DFT results

According to r²SCAN+rVV10, Ni(O2)2F2 (Pca2_1) has a splitting between the top valence band and the next same-spin band of 0.00 eV.